Calculated properties

GLLB-SC run on ZnSr2N2 [I4/mmm], (001) biaxial strain, ε_∥ = +2%, ε_⊥ = 0 finished: calculated min. direct gap = 2.388 eV
PBE0@PBE run on HfSn3O8 [P2/m], +2.4% biaxial strain in the (001) plane finished: calculated min. direct gap = 3.861 eV
PBE0@PBE run on Al3AgLi2O6 [C2/m], biaxially strained by -2.4% in the (001) plane finished: calculated min. direct gap = 5.573 eV
PBE+D3(BJ) run on HgCdPCl [Pmm2], biaxially strained by -2.4% in the (010) plane finished: calculated min. direct gap = 1.089 eV
WC run on GeSiO4 [Cmmm], biaxially strained by -0.8% in the (001) plane finished: calculated min. direct gap = 2.745 eV
DFT-PBEsol run on LiNbO2 [P63/mmc], +3% biaxial strain in the (0001) plane, other dimensions held finished: calculated min. direct gap = 1.496 eV
DFT-r2SCAN run on MoW3S4Se4 [P-6m2] finished: calculated min. direct gap = 0.736 eV
HSE06@PBE run on Zn5MgO6 [P31m], biaxially strained by -2.25% in the (0001) plane finished: calculated min. direct gap = 2.851 eV